DFT results

| Formula | Symmetry | Case | Theory | Defect's donor level, below the conduction-band bottom [eV] | Defect's acceptor level, above the valence-band top [eV] | Defect's deepest level, from the nearer band edge [eV] |
|---|---|---|---|---|---|---|
| Ga7AlO12 | P-1 | interstitial F | r²SCAN, against HSE06's band edges | 2.58 | 1.80 | 1.80 |